Calculated properties

ordered Pt2ZnSi0.5Ge0.5 (Pm, #6) was studied in HLE17, where its DOS near EF (about ±0.4 eV) equals 0.326 states/eV per atom. Ni1 Si2 Ti1(101) (P4/nmm, #129) (thickness t = 9.8 Å) was studied in HSE06 (remark: doubtful: it includes the strain energy of another functional's geometry), where its γ_surf equals 2.12 J m⁻². La1 Ni3 Zn2(110) (Cmcm, #63) (thickness t = 12.2 Å) was studied in HSE06 (remark: doubtful: it includes the strain energy of another functional's geometry), where its γ_surf equals 1.21 J m⁻². Within HSE06, Au1 In8(100) (I4/mmm, #139) (thickness t = 4.9 Å) (remark: doubtful: it includes the strain energy of another functional's geometry) is found to have a γ_surf of 0.46 J m⁻².